Calculated properties

According to r2SCAN+D3(BJ), Be2ZnCdSe3Te (Pmm2) has an alloy formation enthalpy from the Pmm2 parent compounds Be2Cd2Se3Te and Be2Zn2Se3Te of 9.677 meV/atom.